Formula & System & Functional & Remark & Segregation energy from an interstitial site in bulk Ru (negative if bound) [eV] \\
\hline
carbon at the (11$\bar{2}$4)[1$\bar{1}$00] symmetric tilt grain boundary in hcp ruthenium & on a Ru site at a distance of 1.7 Å from the grain boundary plane, 1 solute atom per 0.65 nm² of boundary & DFT-r2SCAN & this method missed its lab check & -0.10 \\